At the DFT (r2SCAN) level, Li on Al's site next to a vacancy of N in wurtzite AlN [P63mc] (charge -1, atom: N with 3 Al at 1.82 to 1.83 Å and 1 Li at 1.97 Å, 2.0 Å from the defect) (remark: the vacancy's electrons may be shared out unevenly) shows a ground-state q_Bader(N) of -2.35 e and a defect-induced change in the Bader charge on nitrogen of 0.05 e.